Calculations on tetragonal Ti4Fe in I4/m ((001) biaxial strain, ε = +1.6%) with EAM (force field) yield an atomic volume of 16 Å^3/atom.